Computed values

Co1 Ni1 V10 (#12) was studied in MACE-MPA-0 (machine-learned potential) (remark: doubtful: the cell and its end members may not have kept one structure), where its mixing energy relative to V5Co and V5Ni in the Cmmm structure equals 1.964 meV atom⁻¹.